Simulation summary

(100)-oriented Al3Pt2Sr2 surface [C2/m], slab thickness = 4.9 Å / HSE06 (remark: doubtful: it includes the strain energy of another functional's geometry) / surface energy: 0.92 J/m2